Crystal; Case; Functional; Remark; Result
low-density a-InGaZnO4 (ρ = 5.24 g/cm³); "O atom (bonded to 2 Ga and 1 Zn; 2.56 Å from the defect) at interstitial H (charge -1; as H on metal; nearest metals Ga at 1.5 Å, Ga at 2.8 Å, Zn at 3.0 Å, Ga at 3.1 Å and Zn at 3.7 Å)"; HSE06 on r²SCAN geometries; "such values missed their lab check; a learned potential made the glass; usually not the lowest form at this charge"; quadrupole coupling C_Q of ¹⁷O 5.03 MHz
In-Ga-Zn oxide (amorphous, 1:1:4 metal atomic ratio); O atom (bonded to 4 Zn at 1.94 to 1.97 Å), no defects, quench #3; LAK on r²SCAN geometries; "such values missed their lab check; a learned potential made the glass"; quadrupole coupling C_Q of ¹⁷O -2.21 MHz
In-Ga-Zn oxide (amorphous, 2:1:3 metal atomic ratio); "O atom (bonded to 2 In and 2 Zn; 2.90 Å from the defect) at interstitial H (charge +1; as a hydroxyl; nearest metals Zn at 2.3 Å, In at 2.3 Å, Zn at 2.4 Å, Ga at 2.7 Å and Zn at 3.0 Å)"; r2SCAN; "such values missed their lab check; a learned potential made the glass"; "quadrupole coupling C_Q of ¹⁷O 1.81 MHz; field-gradient asymmetry η 0.74"
amorphous In-Zn-O with In:Zn = 1:3; O atom (bonded to 2 In and 3 Zn at 2.06 to 2.23 Å), no defects, quench #2; LAK on r²SCAN geometries; "such values missed their lab check; a learned potential made the glass"; quadrupole coupling C_Q of ¹⁷O -1.49 MHz
amorphous In-Ga-Zn oxide (In:Ga:Zn = 5:1:6); "O atom (bonded to 2 In and 1 Ga; 2.87 Å from the defect) at an O vacancy holding two H (charge +2; as one H on metal and a hydroxyl; the missing O was bonded to 1 In, 1 Ga and 1 Zn; nearest metals Zn at 1.7 Å, Ga at 2.0 Å, In at 2.8 Å, Zn at 3.3 Å and Zn at 3.3 Å)"; r2SCAN; "such values missed their lab check; a learned potential made the glass"; "quadrupole coupling C_Q of ¹⁷O 4.41 MHz; field-gradient asymmetry η 0.37"
amorphous In-Ga-Zn oxide (In:Ga:Zn = 4:2:3); "O atom (bonded to 3 In and 1 Ga; 3.44 Å from the defect) at interstitial H (charge +1; as a hydroxyl; nearest metals In at 2.6 Å, In at 2.6 Å, In at 2.7 Å, Ga at 2.8 Å and In at 3.0 Å)"; LAK on r²SCAN geometries; "such values missed their lab check; a learned potential made the glass"; quadrupole coupling C_Q of ¹⁷O 2.24 MHz
amorphous In-Ga-O with In:Ga = 1:2; "O atom (bonded to 2 In and 1 Ga; 3.11 Å from the defect) at an O vacancy holding one H (charge +1; as H on metal; the missing O was bonded to 4 In; nearest metals In at 2.1 Å, In at 2.2 Å, In at 2.3 Å, Ga at 3.3 Å and In at 3.6 Å)"; LAK on r²SCAN geometries; "such values missed their lab check; a learned potential made the glass"; quadrupole coupling C_Q of ¹⁷O 5.51 MHz
amorphous In-Ga-O with In:Ga = 1:1; "O atom (bonded to 3 In; to 4 In and 1 Ga without the defect; 3.53 Å from the defect) at an O vacancy holding two H (charge +2; as one H on metal and a hydroxyl; the missing O was bonded to 1 In and 2 Ga; nearest metals Ga at 1.8 Å, Ga at 1.9 Å, In at 2.4 Å, Ga at 3.4 Å and In at 3.8 Å)"; LAK on r²SCAN geometries; "such values missed their lab check; a learned potential made the glass"; quadrupole coupling C_Q of ¹⁷O 5.06 MHz
In-Ga-Zn oxide (amorphous, 5:1:3 metal atomic ratio); O atom (bonded to 2 In and 1 Zn at 1.94 to 2.10 Å), no defects, quench #3; HSE06 on r²SCAN geometries; "such values missed their lab check; a learned potential made the glass"; quadrupole coupling C_Q of ¹⁷O 5.57 MHz
In-Ga-Zn oxide (amorphous, 1:3:6 metal atomic ratio); "O atom (neighbours Zn at 1.88 Å (which has 4 O), Zn at 1.97 Å (5 O), Zn at 2.01 Å (4 O), Ga at 2.15 Å (5 O); 3.74 Å from the defect) at interstitial H (charge -1; as H on metal; nearest metals Zn at 1.6 Å, Zn at 1.7 Å, Zn at 2.7 Å, Zn at 3.0 Å and Zn at 3.0 Å)"; HSE06 on r²SCAN geometries; "such values missed their lab check; a learned potential made the glass; usually not the lowest form at this charge"; "quadrupole coupling C_Q of ¹⁷O 2.80 MHz; field-gradient asymmetry η 0.76"
In-Ga-Zn oxide (amorphous, 4:1:1 metal atomic ratio); "O atom (bonded to 2 In and 1 Ga; 2.77 Å from the defect) at an O vacancy (charge +2; the missing O was bonded to 3 In and 1 Zn; nearest metals Zn at 2.1 Å, In at 2.4 Å, In at 2.7 Å, In at 2.8 Å and Ga at 3.2 Å)"; r2SCAN; "such values missed their lab check; a learned potential made the glass; includes a lasting rearrangement of the glass; the sign means little, as η is near 1"; "quadrupole coupling C_Q of ¹⁷O 3.77 MHz; field-gradient asymmetry η 0.92"
amorphous In-Ga oxide (In:Ga = 3:1); O atom (bonded to 3 In and 1 Ga at 1.85 to 2.30 Å), defect-free, quenched sample 4; r²SCAN with semicore states; "such values missed their lab check; a learned potential made the glass"; quadrupole coupling C_Q of ¹⁷O 2.37 MHz
In-Ga-Zn oxide (amorphous, 10:1:1 metal atomic ratio); "O atom (bonded to 2 In and 1 Ga; 2.80 Å from the defect) at interstitial H (charge -1; as a hydroxyl; nearest metals In at 2.6 Å, Ga at 2.7 Å, In at 2.7 Å, In at 3.1 Å and Zn at 3.2 Å)"; HSE06 on r²SCAN geometries; "such values missed their lab check; a learned potential made the glass; metals trap two of the electrons, and in HSE06 such forms are almost never as stable as charge +1; includes a lasting rearrangement of the glass"; quadrupole coupling C_Q of ¹⁷O 5.49 MHz
In-Ga-Zn oxide (amorphous, 1:3:2 metal atomic ratio); "O atom (bonded to 2 Ga and 1 Zn; 3.60 Å from the defect) at interstitial H (charge -1; as a hydroxyl; nearest metals Ga at 2.4 Å, Ga at 2.5 Å, Ga at 2.5 Å, Ga at 2.7 Å and In at 3.3 Å)"; LAK on r²SCAN geometries; "such values missed their lab check; a learned potential made the glass; it may ionize in a larger cell; metals trap two of the electrons, and in HSE06 such forms are almost never as stable as charge +1"; quadrupole coupling C_Q of ¹⁷O 4.54 MHz
amorphous In-Ga-Zn oxide (In:Ga:Zn = 2:2:1); O atom (bonded to 1 In and 2 Ga at 1.84 to 2.19 Å), defect-free, quenched sample 5; LAK on r²SCAN geometries; "such values missed their lab check; a learned potential made the glass"; quadrupole coupling C_Q of ¹⁷O 4.98 MHz
In-Ga-Zn oxide (amorphous, 1:1:2 metal atomic ratio); O atom (bonded to 1 In and 3 Zn at 2.00 to 2.08 Å), no defects, quench #4; r²SCAN with semicore states; "such values missed their lab check; a learned potential made the glass"; quadrupole coupling C_Q of ¹⁷O -1.07 MHz
amorphous Ga2O3; "O atom (bonded to 3 Ga; to 4 Ga without the defect; 1.69 Å from the defect) at an O vacancy (charge +2; the missing O was bonded to 3 Ga; nearest metals Ga at 1.7 Å, Ga at 2.0 Å, Ga at 2.0 Å, Ga at 3.0 Å and Ga at 3.5 Å)"; HSE06 on r²SCAN geometries; "such values missed their lab check; a learned potential made the glass; includes a lasting rearrangement of the glass"; quadrupole coupling C_Q of ¹⁷O 5.96 MHz
amorphous In-Ga-Zn oxide (In:Ga:Zn = 3:2:1); "O atom (bonded to 3 In; to 4 In without the defect; 3.38 Å from the defect) at an O vacancy holding one H (charge -1; as H on metal; the missing O was bonded to 2 In and 2 Ga; nearest metals In at 2.0 Å, In at 2.3 Å, Ga at 2.3 Å, Ga at 2.3 Å and In at 2.9 Å)"; HSE06 on r²SCAN geometries; "such values missed their lab check; a learned potential made the glass; it may ionize in a larger cell; metals trap two of the electrons, and in HSE06 such forms are almost never as stable as charge +1"; quadrupole coupling C_Q of ¹⁷O 4.37 MHz
In-Ga-Zn oxide (amorphous, 2:1:1 metal atomic ratio); O atom (bonded to 3 In at 2.09 to 2.14 Å), no defects, quench #3; HSE06 on r²SCAN geometries; "such values missed their lab check; a learned potential made the glass"; quadrupole coupling C_Q of ¹⁷O 3.79 MHz
amorphous Ga-Zn-O with Ga:Zn = 1:1; "O atom (bonded to 2 Ga and 1 Zn; to 2 Ga and 2 Zn without the defect; 3.58 Å from the defect) at interstitial H (charge -1; as a hydroxyl; nearest metals Ga at 2.4 Å, Zn at 2.4 Å, Zn at 2.7 Å, Zn at 3.1 Å and Zn at 3.2 Å)"; r2SCAN; "such values missed their lab check; a learned potential made the glass; metals trap two of the electrons, and in HSE06 such forms are almost never as stable as charge +1; includes a lasting rearrangement of the glass"; "quadrupole coupling C_Q of ¹⁷O 4.24 MHz; field-gradient asymmetry η 0.46"
In-Ga-Zn oxide (amorphous, 1:2:1 metal atomic ratio); "O atom (bonded to 1 In, 1 Ga and 2 Zn; 3.14 Å from the defect) at interstitial H (charge -1; as H on metal; nearest metals Zn at 1.7 Å, Ga at 1.9 Å, Zn at 2.6 Å, Ga at 2.9 Å and In at 3.0 Å)"; r2SCAN; "such values missed their lab check; a learned potential made the glass; usually not the lowest form at this charge; includes a lasting rearrangement of the glass"; "quadrupole coupling C_Q of ¹⁷O 2.20 MHz; field-gradient asymmetry η 0.34"
amorphous In-Ga oxide (In:Ga = 2:1); "O atom (bonded to 1 In and 2 Ga; 3.88 Å from the defect) at an O vacancy (charge +2; the missing O was bonded to 3 In and 1 Ga; nearest metals Ga at 2.1 Å, In at 2.2 Å, In at 2.6 Å, In at 2.6 Å and Ga at 3.3 Å)"; HSE06 on r²SCAN geometries; "such values missed their lab check; a learned potential made the glass"; quadrupole coupling C_Q of ¹⁷O 4.30 MHz
In-Ga-Zn oxide (amorphous, 3:1:2 metal atomic ratio); "O atom (bonded to 1 In, 1 Ga and 2 Zn; 3.64 Å from the defect) at an O vacancy holding two H (charge +2; as one H on metal and a hydroxyl; the missing O was bonded to 4 In; nearest metals In at 2.0 Å, In at 2.2 Å, In at 2.3 Å, In at 2.5 Å and Ga at 3.5 Å)"; r2SCAN; "such values missed their lab check; a learned potential made the glass; includes a lasting rearrangement of the glass"; "quadrupole coupling C_Q of ¹⁷O -2.09 MHz; field-gradient asymmetry η 0.70"
In-Ga-Zn oxide (amorphous, 3:1:1 metal atomic ratio); "O atom (bonded to 1 In and 2 Ga; 3.15 Å from the defect) at interstitial H (charge -1; as a hydroxyl; nearest metals In at 2.6 Å, In at 2.6 Å, In at 3.2 Å, Ga at 3.3 Å and Zn at 3.7 Å)"; HSE06 on r²SCAN geometries; "such values missed their lab check; a learned potential made the glass; metals trap two of the electrons, and in HSE06 such forms are almost never as stable as charge +1"; quadrupole coupling C_Q of ¹⁷O 4.84 MHz